Relaxed structures from a DFT study of interstitial Ti at the 30° Shockley partial in Ge (Fd-3m)

They can include metastable forms and reference structures, such as a clean host or a free molecule. Learned potentials proposed many of the starting structures, and made any amorphous part.

The defect in the dipole's cell (Ge576Ti, charge +2, net moment 2 μB), relaxed in r2SCAN:
577
Lattice="21.4749 -19.7064 0.976 20.3655 19.7064 -0.8394 0 0 16.0607" pbc="T T T"
Ge 12.519 9.419 -0.333
Ge 28.772 10.258 -0.283
Ge 17.224 6.146 -0.163
Ge 26.492 6.97 -0.19
Ge 26.472 9.42 -0.2
Ge 14.857 10.233 -0.213
Ge 14.887 12.702 -0.186
Ge 21.934 2.866 -0.056
Ge 17.276 3.689 -0.095
Ge 24.235 3.69 -0.091
Ge 24.188 6.147 -0.144
Ge 19.545 6.962 -0.135
Ge 19.527 9.42 -0.149
Ge 21.846 10.238 -0.147
Ge 21.855 12.696 -0.115
Ge 17.225 13.517 -0.122
Ge 24.169 13.516 -0.144
Ge 24.206 15.973 -0.076
Ge 17.286 15.978 -0.042
Ge 19.625 16.81 -0.021
Ge 19.737 -0.419 0.084
Ge 26.726 -0.391 0.133
Ge 15.197 0.406 0.071
Ge 22.034 0.412 0.062
Ge 12.933 -0.43 0.152
Ge 12.968 -2.9 0.284
Ge 26.878 -2.905 0.326
Ge 29.343 -6.966 0.448
Ge 10.748 -6.3 0.457
Ge 31.678 -6.112 0.54
Ge 10.74 -3.895 0.457
Ge 31.699 -3.618 0.529
Ge 8.41 -7.018 0.582
Ge 6.142 -2.894 0.7
Ge 34.065 -2.832 0.893
Ge 6.203 -0.409 0.876
Ge 3.947 0.428 0.975
Ge 41.296 -0.425 1.109
Ge 39.012 0.419 1.171
Ge 4.233 2.886 1.203
Ge 6.602 3.684 1.282
Ge 34.27 -0.384 1.35
Ge 6.648 6.151 1.369
Ge 34.568 3.773 1.495
Ge 34.586 6.212 1.538
Ge 8.998 6.932 1.581
Ge 11.351 10.26 1.647
Ge 32.264 3.003 1.722
Ge 13.713 6.136 1.748
Ge 29.962 7.019 1.669
Ge 29.945 9.457 1.692
Ge 9.599 -0.653 1.792
Ge 11.434 2.809 1.753
Ge 13.754 3.67 1.831
Ge 27.669 6.171 1.805
Ge 16.041 6.959 1.828
Ge 16.032 9.422 1.809
Ge 25.314 10.232 1.818
Ge 25.314 12.682 1.844
Ge 18.454 2.864 1.936
Ge 25.413 2.905 1.924
Ge 20.765 3.686 1.941
Ge 27.712 3.717 1.875
Ge 20.712 6.142 1.881
Ge 23.024 6.959 1.867
Ge 23.003 9.414 1.856
Ge 18.36 10.238 1.855
Ge 18.379 12.699 1.889
Ge 20.704 13.52 1.903
Ge 20.756 15.978 1.979
Ge 23.078 16.808 1.957
Ge 16.283 -0.42 2.132
Ge 23.223 -0.429 2.061
Ge 30.114 -0.406 2.077
Ge 11.748 0.383 2.132
Ge 18.582 0.41 2.09
Ge 25.504 0.454 2.094
Ge 18.766 -16.815 2.192
Ge 21.089 -15.986 2.171
Ge 21.138 -13.528 2.247
Ge 21.056 -3.695 2.208
Ge 16.417 -2.875 2.224
Ge 23.371 -2.879 2.221
Ge 16.529 -12.685 2.305
Ge 23.465 -12.712 2.264
Ge 23.478 -10.251 2.297
Ge 16.524 -10.235 2.33
Ge 18.836 -9.42 2.291
Ge 25.808 -9.443 2.346
Ge 18.808 -6.967 2.278
Ge 25.795 -6.979 2.329
Ge 14.172 -6.164 2.344
Ge 21.121 -6.151 2.269
Ge 14.125 -3.71 2.29
Ge 28.127 -6.169 2.416
Ge 28.115 -3.704 2.356
Ge 9.581 -3.009 2.431
Ge 30.424 -2.833 2.441
Ge 32.258 0.649 2.37
Ge 30.498 -10.288 2.516
Ge 11.898 -9.456 2.454
Ge 11.881 -7.018 2.478
Ge 32.855 -6.961 2.587
Ge 7.255 -6.214 2.609
Ge 7.276 -3.776 2.653
Ge 35.201 -6.169 2.788
Ge 7.578 0.375 2.801
Ge 35.253 -3.703 2.881
Ge 37.618 -2.895 2.952
Ge 2.832 -0.426 2.976
Ge 0.549 0.417 3.037
Ge 37.901 -0.437 3.173
Ge 35.646 0.403 3.272
Ge 7.801 2.822 3.272
Ge 35.703 2.888 3.447
Ge 10.178 6.077 3.626
Ge 33.433 7.017 3.565
Ge 10.172 3.581 3.686
Ge 31.104 3.894 3.692
Ge 31.095 6.301 3.689
Ge 12.512 6.934 3.728
Ge 12.52 9.418 3.685
Ge 28.789 10.243 3.73
Ge 26.504 6.977 3.822
Ge 26.479 9.427 3.814
Ge 14.855 10.238 3.805
Ge 14.881 12.709 3.836
Ge 14.948 2.854 3.884
Ge 28.876 2.903 3.874
Ge 17.269 3.681 3.922
Ge 24.242 3.699 3.936
Ge 17.218 6.141 3.854
Ge 24.198 6.154 3.874
Ge 19.539 6.959 3.88
Ge 19.526 9.418 3.865
Ge 21.845 10.239 3.866
Ge 21.861 12.698 3.897
Ge 17.219 13.518 3.901
Ge 24.18 13.517 3.869
Ge 24.227 15.976 3.934
Ge 28.91 0.435 4.03
Ge 21.944 2.867 3.958
Ge 17.274 15.978 3.986
Ge 19.61 16.809 4.003
Ge 19.785 -0.416 4.087
Ge 26.656 -0.424 4.096
Ge 15.073 0.403 4.12
Ge 22.08 0.414 4.07
Ge 22.22 -16.818 4.171
Ge 17.639 -15.977 4.225
Ge 24.56 -15.989 4.195
Ge 17.588 -3.696 4.23
Ge 24.555 -3.706 4.248
Ge 19.89 -2.87 4.204
Ge 12.765 -0.455 4.23
Ge 17.672 -13.521 4.292
Ge 24.619 -13.529 4.275
Ge 19.988 -12.703 4.264
Ge 26.959 -12.721 4.342
Ge 19.991 -10.245 4.295
Ge 15.368 -9.42 4.348
Ge 22.311 -9.431 4.3
Ge 15.343 -6.971 4.34
Ge 22.287 -6.973 4.285
Ge 24.609 -6.163 4.317
Ge 17.648 -6.149 4.286
Ge 12.969 -2.902 4.306
Ge 26.868 -2.873 4.293
Ge 13.069 -10.259 4.43
Ge 26.986 -10.252 4.368
Ge 29.343 -6.963 4.449
Ge 29.327 -9.445 4.492
Ge 10.7 -6.17 4.482
Ge 31.679 -6.105 4.549
Ge 10.681 -3.708 4.489
Ge 31.705 -3.612 4.507
Ge 8.407 -7.016 4.598
Ge 6.186 -2.924 4.706
Ge 6.4 -0.458 4.822
Ge 34.091 -2.856 4.885
Ge 4.099 0.407 4.94
Ge 32.325 0.642 4.935
Ge 41.232 -0.426 5.171
Ge 38.948 0.417 5.244
Ge 4.255 2.876 5.206
Ge 34.461 -0.423 5.254
Ge 6.616 3.676 5.277
Ge 6.658 6.145 5.373
Ge 34.592 3.783 5.475
Ge 34.595 6.219 5.546
Ge 32.297 2.997 5.596
Ge 9.003 6.932 5.591
Ge 29.953 7.028 5.733
Ge 29.943 9.464 5.734
Ge 11.349 10.265 5.662
Ge 11.403 2.792 5.783
Ge 13.702 6.123 5.769
Ge 27.662 6.17 5.827
Ge 16.034 6.95 5.845
Ge 16.03 9.415 5.823
Ge 25.313 10.229 5.833
Ge 30.284 -0.368 5.943
Ge 18.459 2.865 5.949
Ge 25.413 2.878 5.944
Ge 13.736 3.652 5.853
Ge 27.702 3.717 5.871
Ge 20.714 6.144 5.894
Ge 23.023 6.968 5.877
Ge 23.001 9.419 5.87
Ge 18.36 10.232 5.87
Ge 18.384 12.693 5.901
Ge 25.309 12.678 5.865
Ge 20.709 13.517 5.914
Ge 20.767 3.688 5.952
Ge 20.764 15.976 5.987
Ge 23.089 16.809 5.963
Ge 16.321 -0.421 6.098
Ge 23.217 -0.423 6.107
Ge 18.61 0.412 6.072
Ge 25.5 0.421 6.073
Ge 18.757 -16.816 6.216
Ge 21.082 -15.985 6.194
Ge 21.057 -3.695 6.224
Ge 16.422 -2.876 6.229
Ge 23.367 -2.875 6.228
Ge 21.133 -13.526 6.266
Ge 16.535 -12.68 6.313
Ge 23.46 -12.706 6.282
Ge 16.526 -10.232 6.345
Ge 23.479 -10.245 6.311
Ge 18.837 -9.419 6.308
Ge 18.806 -6.966 6.297
Ge 25.805 -6.968 6.337
Ge 21.119 -6.151 6.285
Ge 14.131 -3.713 6.31
Ge 28.111 -3.674 6.328
Ge 11.574 0.357 6.255
Ge 11.898 -9.459 6.441
Ge 25.811 -9.434 6.362
Ge 11.886 -7.023 6.44
Ge 14.178 -6.166 6.352
Ge 28.138 -6.145 6.416
Ge 30.441 -2.805 6.417
Ge 30.498 -10.289 6.528
Ge 32.846 -6.956 6.601
Ge 7.248 -6.22 6.631
Ge 9.549 -2.998 6.581
Ge 7.254 -3.784 6.702
Ge 35.189 -6.163 6.813
Ge 35.235 -3.694 6.91
Ge 2.901 -0.424 6.934
Ge 7.392 0.413 6.925
Ge 37.594 -2.886 6.978
Ge 0.616 0.417 7.008
Ge 37.754 -0.418 7.237
Ge 9.529 -0.646 7.256
Ge 35.457 0.452 7.348
Ge 7.764 2.845 7.305
Ge 35.661 2.918 7.469
Ge 10.169 6.08 7.644
Ge 33.436 7.018 7.576
Ge 10.154 3.587 7.707
Ge 31.156 3.719 7.677
Ge 31.14 6.179 7.69
Ge 12.506 6.937 7.745
Ge 12.518 9.42 7.698
Ge 28.772 10.261 7.746
Ge 26.493 6.971 7.838
Ge 26.473 9.42 7.831
Ge 14.857 10.233 7.818
Ge 14.887 12.703 7.843
Ge 14.963 2.854 7.896
Ge 28.872 2.903 7.871
Ge 17.276 3.689 7.935
Ge 24.231 3.707 7.929
Ge 17.225 6.146 7.868
Ge 24.185 6.159 7.887
Ge 19.545 6.962 7.895
Ge 19.527 9.42 7.882
Ge 21.846 10.239 7.884
Ge 21.855 12.696 7.916
Ge 17.225 13.516 7.909
Ge 24.17 13.516 7.887
Ge 26.782 -0.426 8.02
Ge 29.076 0.456 7.954
Ge 21.936 2.867 7.974
Ge 17.286 15.977 7.989
Ge 24.206 15.972 7.955
Ge 19.625 16.809 8.011
Ge 19.738 -0.418 8.116
Ge 15.198 0.406 8.102
Ge 22.036 0.412 8.086
Ge 22.236 -16.818 8.179
Ge 17.619 -15.98 8.245
Ge 24.574 -15.991 8.199
Ge 17.577 -3.694 8.246
Ge 19.879 -2.871 8.215
Ge 12.934 -0.429 8.182
Ge 17.662 -13.522 8.309
Ge 24.626 -13.53 8.282
Ge 19.981 -12.704 8.282
Ge 19.992 -10.246 8.31
Ge 22.312 -9.429 8.315
Ge 22.292 -6.971 8.297
Ge 24.615 -6.157 8.323
Ge 17.637 -6.149 8.302
Ge 24.559 -3.699 8.25
Ge 12.969 -2.9 8.315
Ge 26.88 -2.876 8.282
Ge 26.967 -12.728 8.351
Ge 26.988 -10.257 8.378
Ge 13.051 -10.241 8.445
Ge 15.362 -9.426 8.363
Ge 15.331 -6.976 8.357
Ge 29.325 -9.443 8.503
Ge 29.335 -6.959 8.452
Ge 10.748 -6.3 8.488
Ge 10.74 -3.894 8.488
Ge 31.678 -3.601 8.508
Ge 8.41 -7.016 8.612
Ge 31.668 -6.097 8.564
Ge 6.142 -2.894 8.731
Ge 34.048 -2.838 8.912
Ge 6.204 -0.409 8.907
Ge 3.948 0.428 9.007
Ge 41.298 -0.425 9.142
Ge 39.015 0.419 9.202
Ge 4.233 2.886 9.233
Ge 6.603 3.685 9.313
Ge 34.279 -0.39 9.362
Ge 6.648 6.151 9.399
Ge 34.57 3.775 9.52
Ge 34.586 6.213 9.565
Ge 8.998 6.933 9.611
Ge 32.258 3.02 9.729
Ge 29.959 7.024 9.695
Ge 29.944 9.461 9.722
Ge 11.349 10.266 9.676
Ge 9.599 -0.653 9.823
Ge 11.434 2.809 9.783
Ge 13.713 6.136 9.778
Ge 27.67 6.17 9.835
Ge 16.032 9.422 9.84
Ge 25.314 10.232 9.848
Ge 25.515 0.465 9.932
Ge 25.413 2.917 9.942
Ge 13.754 3.67 9.862
Ge 27.715 3.715 9.883
Ge 20.711 6.143 9.912
Ge 16.041 6.959 9.859
Ge 23.023 6.962 9.899
Ge 23.003 9.416 9.888
Ge 18.36 10.238 9.886
Ge 18.379 12.699 9.919
Ge 25.315 12.682 9.875
Ge 20.704 13.52 9.934
Ge 18.454 2.864 9.967
Ge 20.765 3.687 9.97
Ge 20.756 15.978 10.01
Ge 23.078 16.808 9.988
Ge 23.234 -0.423 10.09
Ge 30.093 -0.406 10.053
Ge 18.583 0.411 10.12
Ge 18.768 -16.815 10.221
Ge 21.09 -15.986 10.202
Ge 21.05 -3.693 10.233
Ge 23.361 -2.877 10.225
Ge 16.284 -0.42 10.164
Ge 11.748 0.383 10.163
Ge 21.138 -13.528 10.276
Ge 16.529 -12.684 10.334
Ge 23.465 -12.712 10.293
Ge 23.477 -10.251 10.324
Ge 18.836 -9.42 10.32
Ge 18.807 -6.966 10.307
Ge 25.793 -6.979 10.346
Ge 21.12 -6.149 10.294
Ge 14.126 -3.71 10.32
Ge 28.097 -3.699 10.319
Ge 16.418 -2.875 10.253
Ge 32.246 0.655 10.316
Ge 16.524 -10.235 10.36
Ge 25.808 -9.443 10.372
Ge 14.172 -6.163 10.374
Ge 28.122 -6.165 10.426
Ge 30.41 -2.827 10.44
Ge 30.498 -10.288 10.538
Ge 11.898 -9.455 10.483
Ge 11.881 -7.017 10.508
Ge 9.582 -3.009 10.462
Ge 32.851 -6.952 10.606
Ge 7.256 -6.214 10.64
Ge 7.277 -3.776 10.684
Ge 35.199 -6.168 10.816
Ge 7.578 0.374 10.832
Ge 35.245 -3.701 10.901
Ge 37.613 -2.896 10.981
Ge 2.833 -0.426 11.008
Ge 0.549 0.417 11.069
Ge 37.898 -0.438 11.202
Ge 35.64 0.404 11.295
Ge 7.801 2.822 11.302
Ge 35.702 2.89 11.474
Ge 33.431 7.014 11.593
Ge 10.172 3.581 11.716
Ge 31.099 3.893 11.71
Ge 10.178 6.077 11.655
Ge 31.089 6.302 11.715
Ge 12.519 9.42 11.712
Ge 12.512 6.935 11.758
Ge 26.479 9.427 11.845
Ge 14.855 10.239 11.835
Ge 28.79 10.242 11.762
Ge 14.948 2.854 11.914
Ge 28.861 2.908 11.904
Ge 17.217 6.141 11.884
Ge 24.199 6.152 11.904
Ge 19.539 6.959 11.911
Ge 26.505 6.976 11.851
Ge 19.526 9.418 11.896
Ge 21.845 10.239 11.898
Ge 14.879 12.711 11.864
Ge 21.862 12.697 11.928
Ge 17.218 13.519 11.931
Ge 24.18 13.517 11.9
Ge 26.553 -0.4 11.997
Ge 28.914 0.433 12.034
Ge 21.943 2.869 11.988
Ge 17.269 3.681 11.953
Ge 24.242 3.695 11.956
Ge 17.271 15.979 12.015
Ge 24.227 15.975 11.964
Ge 19.608 16.809 12.032
Ge 19.788 -0.416 12.118
Ge 22.086 0.416 12.095
Ge 22.221 -16.818 12.201
Ge 24.561 -15.989 12.225
Ge 19.889 -2.87 12.233
Ge 26.81 -2.889 12.231
Ge 15.072 0.402 12.151
Ge 17.639 -15.978 12.253
Ge 17.671 -13.521 12.321
Ge 24.619 -13.529 12.304
Ge 19.987 -12.703 12.294
Ge 19.989 -10.246 12.325
Ge 22.31 -9.433 12.328
Ge 22.28 -6.976 12.312
Ge 24.604 -6.171 12.334
Ge 17.648 -6.15 12.316
Ge 17.587 -3.697 12.261
Ge 24.506 -3.713 12.267
Ge 12.97 -2.902 12.337
Ge 12.765 -0.456 12.261
Ge 26.96 -12.722 12.372
Ge 26.985 -10.251 12.394
Ge 15.367 -9.421 12.378
Ge 15.342 -6.971 12.37
Ge 29.352 -6.967 12.445
Ge 13.067 -10.261 12.459
Ge 29.328 -9.451 12.517
Ge 10.7 -6.17 12.513
Ge 10.682 -3.708 12.52
Ge 31.697 -3.601 12.511
Ge 8.407 -7.017 12.63
Ge 31.682 -6.1 12.577
Ge 6.186 -2.924 12.737
Ge 34.089 -2.859 12.913
Ge 6.401 -0.458 12.853
Ge 32.37 0.689 12.86
Ge 4.1 0.407 12.97
Ge 41.228 -0.425 13.201
Ge 4.255 2.876 13.237
Ge 34.466 -0.43 13.283
Ge 38.942 0.417 13.275
Ge 6.617 3.675 13.308
Ge 6.658 6.145 13.403
Ge 34.596 3.785 13.504
Ge 32.293 3.015 13.622
Ge 34.594 6.222 13.575
Ge 9.004 6.931 13.621
Ge 11.35 10.264 13.691
Ge 11.403 2.791 13.813
Ge 13.702 6.123 13.798
Ge 29.957 7.024 13.766
Ge 29.944 9.461 13.766
Ge 13.736 3.652 13.882
Ge 27.704 3.721 13.906
Ge 20.713 6.143 13.924
Ge 27.663 6.175 13.859
Ge 16.033 6.951 13.875
Ge 23.024 6.962 13.909
Ge 16.03 9.416 13.852
Ge 23.002 9.415 13.901
Ge 18.36 10.232 13.9
Ge 25.312 10.229 13.864
Ge 18.383 12.694 13.931
Ge 25.309 12.678 13.896
Ge 20.709 13.518 13.945
Ge 18.458 2.865 13.979
Ge 25.418 2.886 13.969
Ge 20.767 3.688 13.983
Ge 20.764 15.976 14.016
Ge 23.089 16.809 13.993
Ti 27.961 -1.212 14.121
Ge 16.321 -0.422 14.128
Ge 23.205 -0.433 14.14
Ge 30.444 -0.337 14.05
Ge 18.61 0.412 14.102
Ge 25.487 0.425 14.084
Ge 18.755 -16.816 14.247
Ge 21.081 -15.985 14.225
Ge 21.132 -13.526 14.296
Ge 16.535 -12.68 14.343
Ge 23.46 -12.707 14.312
Ge 23.475 -10.246 14.341
Ge 18.837 -9.419 14.338
Ge 18.805 -6.966 14.328
Ge 21.118 -6.153 14.316
Ge 14.131 -3.714 14.341
Ge 21.048 -3.698 14.258
Ge 16.422 -2.877 14.26
Ge 23.358 -2.881 14.264
Ge 11.574 0.356 14.285
Ge 16.525 -10.232 14.375
Ge 25.81 -9.442 14.392
Ge 25.778 -6.974 14.367
Ge 14.178 -6.167 14.382
Ge 28.14 -6.233 14.44
Ge 28.122 -3.765 14.398
Ge 11.898 -9.46 14.471
Ge 11.886 -7.024 14.471
Ge 30.507 -2.822 14.489
Ge 30.499 -10.289 14.556
Ge 32.848 -6.956 14.628
Ge 9.549 -2.998 14.611
Ge 7.248 -6.22 14.662
Ge 7.254 -3.784 14.733
Ge 35.191 -6.162 14.843
Ge 35.234 -3.693 14.942
Ge 37.593 -2.885 15.008
Ge 2.9 -0.424 14.964
Ge 0.614 0.418 15.037
Ge 7.392 0.413 14.955
Ge 9.529 -0.647 15.287
Ge 37.744 -0.416 15.268
Ge 7.765 2.845 15.336
Ge 35.442 0.456 15.389
Ge 35.657 2.92 15.503
Ge 33.438 7.018 15.609
Ge 10.154 3.588 15.738
Ge 31.168 3.709 15.725
Ge 10.169 6.081 15.675
Ge 31.144 6.174 15.724
Ge 12.507 6.935 15.774
Ge 14.963 2.853 15.926
Ge 28.87 2.926 15.914
Ge 29.155 0.491 16.05
Ge 22.235 -16.817 16.209
Ge 24.574 -15.992 16.229
Ge 17.618 -15.98 16.275
Ge 17.662 -13.522 16.34
Ge 24.625 -13.531 16.313
Ge 19.981 -12.704 16.312
Ge 19.991 -10.245 16.341
Ge 22.313 -9.43 16.347
Ge 22.289 -6.97 16.331
Ge 17.637 -6.15 16.334
Ge 17.578 -3.695 16.279
Ge 24.543 -3.7 16.289
Ge 19.88 -2.872 16.253
Ge 26.967 -12.73 16.381
Ge 26.986 -10.258 16.412
Ge 15.362 -9.426 16.394
Ge 15.331 -6.976 16.388
Ge 24.617 -6.16 16.366
Ge 13.051 -10.242 16.476
Ge 29.326 -9.452 16.535
